First-principles data

crystal & symmetry & case & functional & E$_{form}$ [eV/atom] \\
\hline
Ba$_{2}$Sr$_{2}$SnS$_{5}$ & #1 & P1 site ordering, fraction of unlike pairs = 44% & PBEsol & -1.81 \\